Simulation summary

Crystal  Symmetry  Method  Average volume per atom [Å^3/atom]
LiCa2Os3  P63/mmc  DFT-LDA  17.1
Ta7Li2C6N2  P-3m1, #164  r2SCAN meta-GGA  10.6
BaB5C2N2H3  Pc  r2SCAN meta-GGA  10.2
Be2YB13  C2/m, #12  r2SCAN+rVV10  8.0
Bi3AlO6  P1  r2SCANh  15.8
Cu2S3  P-3m1, #164  r2SCAN meta-GGA  16.4
SrH2S3  P21, #4  r2SCAN+rVV10  18.2
VMg2B5  R-3m, #166  r2SCAN meta-GGA  9.6
Mo3Hg2I5Br3  P-1, #2  r2SCAN+rVV10  31.7
Mn3Zr2Si  P63/mmc, #194  r2SCAN meta-GGA  16.2
NbAg3S4  Pmn21, #31  r2SCAN meta-GGA  23.4
ZnTa2O4  P63/mmc  r2SCAN meta-GGA  12.0
Cu3S2  R32, #155  r2SCAN meta-GGA  15.1
AlCuTe2  Pmc21, #26  r2SCAN meta-GGA  27.4
CuHg2  Immm  r2SCAN meta-GGA  18.8
MoYO3  Pnma, #62  r2SCANh  12.1